Relaxed structures from a DFT study of Ag on Si's site in Si3N4 (P63/m)

They can include metastable forms, forms that only their symmetry keeps from distorting, and reference structures, such as a clean host or a free molecule. Many lattices were held, and may come from another functional. Learned potentials proposed many of the starting structures, and made any amorphous part.

A supercell with the defect (1 Ag, 96 N and 71 Si atoms, charge +1, net moment 2 μB), relaxed in HSE06:
168
Lattice="0 -13.173 0 11.4082 -6.5865 0 -3.8027 6.5865 11.6245" pbc="T T T"
Ag 2.816 -14.323 0.408
N 8.655 -15.379 0.721
Si 10.033 -14.327 0.721
N 5.202 -12.992 0.723
N 8.982 -11.203 0.723
N 1.388 -11.113 0.724
Si -0.215 -10.482 0.724
Si 7.397 -10.499 0.725
N -0.001 -8.77 0.729
N 7.617 -8.789 0.719
N 4.829 -8.745 0.729
Si 1.594 -8.118 0.734
Si 9.206 -8.113 0.718
Si 6.241 -7.746 0.724
N 1.395 -6.39 0.733
N 9.039 -6.389 0.72
N 5.215 -4.734 0.734
N 0.992 -2.413 0.689
Si 5.571 -14.685 0.802
Si 3.64 -4.08 0.803
N 4.083 -2.409 1.137
N 10.398 -17.583 2.18
Si 7.906 -15.883 2.199
N 6.385 -15.075 2.241
N 9.99 -13.388 2.175
N 2.376 -13.316 2.224
Si 5.166 -12.007 2.188
Si 9.801 -11.669 2.175
Si 2.21 -11.624 2.164
N 3.81 -10.957 2.168
N 6.586 -11.01 2.171
Si 4.023 -9.245 2.184
N 10.043 -8.553 2.178
N 2.439 -8.541 2.19
N 6.234 -6.819 2.192
Si 1.356 -5.475 2.202
Si 9.016 -5.451 2.179
Si 6.062 -5.107 2.196
N 2.788 -4.506 2.219
N -0.008 -4.418 2.197
N 7.635 -4.409 2.181
Si 0.192 -2.707 2.201
N 3.83 -2.206 3.537
Si 5.456 -14.668 3.639
Si 10.051 -14.33 3.631
N 5.213 -12.963 3.635
N 1.383 -11.177 3.634
N 8.976 -11.209 3.622
Si -0.208 -10.498 3.64
Si 7.393 -10.507 3.627
N 0.013 -8.786 3.643
N 4.823 -8.761 3.645
N 7.616 -8.795 3.634
Si 1.6 -8.121 3.649
Si 9.203 -8.111 3.637
Si 6.236 -7.758 3.646
N 9.033 -6.387 3.638
N 5.204 -4.625 3.628
Si 3.609 -3.964 3.635
N 1.031 -2.205 3.629
Si 2.393 -1.134 3.588
N 8.686 -15.391 3.652
N 1.386 -6.403 3.657
Si 5.178 -12.01 5.088
Si 2.208 -11.658 5.077
N 3.798 -10.979 5.088
N 6.579 -10.992 5.078
Si 4.009 -9.263 5.096
N 2.424 -8.56 5.11
N -1.408 -6.788 5.069
N 6.2 -6.799 5.092
Si 1.375 -5.437 5.093
Si 8.999 -5.435 5.091
Si -1.593 -5.063 5.073
Si 6.025 -5.078 5.092
N 0.001 -4.393 5.084
N 2.79 -4.418 5.083
N 7.611 -4.402 5.082
Si 0.214 -2.678 5.09
Si 7.833 -2.693 5.077
N -1.368 -1.97 5.088
N 6.246 -1.972 5.086
N 2.392 -0.217 5.071
N -1.013 2.179 5.098
N 8.624 -15.36 6.523
N 5.208 -12.965 6.535
N 1.368 -11.208 6.538
N 8.976 -11.179 6.509
Si 7.389 -10.486 6.526
N 7.603 -8.772 6.54
Si 9.2 -8.101 6.54
Si -1.396 -7.737 6.51
Si 6.215 -7.743 6.547
N 1.411 -6.379 6.549
N 9.035 -6.373 6.549
N 5.178 -4.615 6.533
Si 3.594 -3.915 6.535
N 1.022 -2.179 6.54
N 3.801 -2.195 6.479
Si 5.394 -1.513 6.527
Si 2.414 -1.152 6.526
Si -0.212 -10.495 6.555
N -0.01 -8.774 6.589
N 4.803 -8.755 6.554
Si 1.584 -8.102 6.559
N -1.454 -6.763 7.93
Si 5.176 -12.009 7.984
N 3.788 -10.975 7.996
N 6.571 -10.981 7.976
Si 3.993 -9.261 8.002
N 2.389 -8.563 8.032
N 6.176 -6.789 7.992
Si 1.377 -5.421 7.992
Si 6.006 -5.071 7.987
Si -1.601 -5.024 7.963
N 0.002 -4.383 7.986
N 2.785 -4.409 7.987
N 7.598 -4.407 7.976
Si 0.208 -2.667 7.993
Si 7.795 -2.697 7.951
N -1.371 -1.954 7.992
N 6.218 -1.979 7.971
N 2.389 -0.204 7.985
Si -2.413 1.161 8.002
Si 2.199 1.522 7.992
N -1.017 2.211 8.028
Si 7.372 -10.453 9.42
N 4.814 -8.763 9.446
N 7.589 -8.744 9.446
Si -1.514 -7.674 9.377
Si 6.205 -7.727 9.443
N 5.172 -4.617 9.441
N -2.418 -4.458 9.378
Si 3.591 -3.913 9.439
N 1.02 -2.174 9.444
N 3.803 -2.201 9.416
Si -2.212 -1.518 9.445
Si 5.386 -1.514 9.421
Si 2.425 -1.164 9.43
N 5.218 0.208 9.432
N -2.809 4.365 9.395
Si 1.581 -8.077 9.49
N 1.401 -6.364 9.455
N -2.372 0.214 9.454
N 1.369 1.997 9.459
Si -0.223 2.695 9.495
N -0.071 -8.702 9.652
N -1.779 -6.604 10.667
Si 7.767 -2.708 10.829
Si 5.207 -12.027 10.89
N 3.815 -10.994 10.896
N 6.595 -10.987 10.885
Si 4.041 -9.289 10.899
N 2.448 -8.562 10.922
N 6.17 -6.792 10.899
Si 1.374 -5.41 10.897
Si 5.996 -5.078 10.892
Si -1.642 -4.936 10.854
N -0.002 -4.376 10.907
N 2.785 -4.412 10.899
N 7.597 -4.418 10.867
Si 0.218 -2.658 10.903
N -1.372 -1.963 10.901
N 6.219 -1.967 10.873
N 2.419 -0.225 10.881
Si -2.42 1.144 10.912
Si 2.236 1.489 10.884
N -1 2.17 10.954
